| Formula | Space group | System | Method | Energy relative to the unstrained cell [meV/atom] | Mean in-plane stress, positive in tension [GPa] |
|---|---|---|---|---|---|
| Sn3Mg2Se2Te3 | Immm, #71 | +1.5% biaxial strain in the (001) plane | DFT-PBEsol | 3.696 | 1.427 |